Simulation summary

At the DFT (r2SCAN) level, NiBi₂GeO₆ in R3 shows a calculated least direct gap of 2.57 eV.
According to hybrid DFT (HSE06), ScAlB2O6 in C2/c has a calculated least direct gap of 6.44 eV.
At the HSE06+D3 level, Pb₄O₃Br₂ in Ccce shows a calculated least direct gap of 2.24 eV, a calculated band gap with spin-orbit coupling of 2.14 eV, a density of 8.35 g/cm³ and an energy above competing phases of 13 meV/atom.
At the hybrid DFT (HSE06) level, double perovskite barium indium niobate shows a calculated least direct gap of 5.25 eV, a density of 6.76 g/cm³ and an energy above competing phases of -55 meV/atom.
At the hybrid DFT (HSE06) level, CaLiNaI₄ in P2/m shows a calculated least direct gap of 4.86 eV.
According to hybrid DFT (HSE06), Cu₃OCl in P2₁3 has a calculated least direct gap of 2.75 eV.
At the hybrid DFT (HSE06) level, YTm₂SiO₅N in Cc (remark: 4f levels left out) shows a calculated least direct gap of 5.65 eV and a calculated band gap with spin-orbit coupling of 5.57 eV.
At the hybrid DFT (HSE06) level, NpB₆O₁₂ in P1 shows a calculated least direct gap of 3.70 eV and a calculated band gap with spin-orbit coupling of 3.39 eV.
At the hybrid DFT (HSE06) level, In₂C₃O₉ in R3̄c shows a calculated least direct gap of 5.54 eV, a calculated band gap with spin-orbit coupling of 5.51 eV, a density of 3.66 g/cm³ and an energy above competing phases of -7 meV/atom.
At the hybrid DFT (HSE06) level, SnCs₂F₄ in Fmm2 shows a calculated least direct gap of 4.56 eV and a calculated band gap with spin-orbit coupling of 4.44 eV.
According to hybrid DFT (HSE06), Pt₃OsSb₃As₃Te₂ in P2₁ has a calculated least direct gap of 0.71 eV and a calculated band gap with spin-orbit coupling of 0.44 eV.
At the hybrid DFT (HSE06) level, AlSbO4 in I41md shows a calculated least direct gap of 3.46 eV.